HfZrTiN3 in #164, P-3m1 order with 33% unlike pairs | MACE-MPA-0 (machine-learned potential) | formation enthalpy: -1.76 eV per atom
Na7LiB4O10 in #1 | PBE+D3(BJ) (remark: doubtful: it includes the strain energy of another functional's geometry) | formation enthalpy: -2.14 eV per atom